magnesium titanium tungsten oxide MgTi10WO24 [Immm], gap: HSE06, wavelength: 223, period: 90, width: 27, height: 135 | r2SCAN with the gap of HSE06, with independent particles | film's refractive index n at 223 nm 2.68 | film's extinction coefficient k at 223 nm 1.66